Computed values

crystal & symmetry & theory & remark & mixing enthalpy with respect to P-6m2 SrGaSi and P-6m2 BaGaSi [meV atom⁻¹] \\
\hline
ordered Ba0.75Sr0.25GaSi & No. 187 & r²SCAN+rVV10 & doubtful: it includes the strain energy of another functional's geometry & 7.249 \\